DFT results

We ran DFT-HSE06 on CaMgS2 (P3m1) and found that its calculated E_gap is 3.76 eV. When In3CrO6 (R-3) is calculated with DFT-HSE06, the calculated E_gap is 2.99 eV. When hexagonal La2O2S (P-3m1) is calculated with DFT-HSE06, the calculated E_gap is 4.09 eV. We ran r²SCANh on Ga24Ge5O45(CO3) (P1) (no spin) and found that its calculated E_gap is 3.18 eV.